Computed values

When monoclinic C8H10Cl2O4Pb2 in #14 is calculated with r²SCAN+rVV10, the m_e* is 1.80 m₀.

When orthorhombic KAg2Cl3 in #63 is calculated with r²SCAN+rVV10, the m_e* is 0.41 m₀.

When orthorhombic SrAgAsO4 in #74 is calculated with r2SCAN, the m_e* is 0.57 m₀.

We ran r2SCAN on Na4CuPd3O8 in C2/m and found that its m_e* is 5.80 m₀.

When trigonal EuBr2·6H2O in #150 is calculated with r²SCAN+rVV10, the m_e* is 0.44 m₀.

When K3NaS2 in Ibam is calculated with r²SCAN+rVV10, the m_e* is 0.35 m₀.

When cubic Pr3Cu3Sb4 in #220 is calculated with r2SCAN, the m_e* is 0.25 m₀.

We ran r²SCAN+rVV10 on triclinic Zn3Si4O10(OH)2 in #2 and found that its m_e* is 0.46 m₀.

When monoclinic CuPO4 in #9 is calculated with r²SCAN+rVV10, the m_e* is 2.50 m₀.

We ran r2SCAN on triclinic Sb5(PO4)6 in #1 and found that its m_e* is 17.00 m₀.

We ran r2SCAN on Li2Mg3H8 in Cmce and found that its m_e* is 0.55 m₀.

When triclinic C15H17F2NO in #2 is calculated with r²SCAN+rVV10, the m_e* is 3.70 m₀.

We ran r2SCAN on Nd(OH)Se in P21/m and found that its m_e* is 1.10 m₀.

We ran r²SCAN+rVV10 on Sn4SiTe6 in Cc and found that its m_e* is 1.00 m₀.

We ran r²SCAN+rVV10 on triclinic C6H6ClCuNO3 in #2 and found that its m_e* is 43.00 m₀.

We ran r²SCAN+rVV10 on tetragonal Mg2PoS in #122 and found that its m_e* is 0.18 m₀.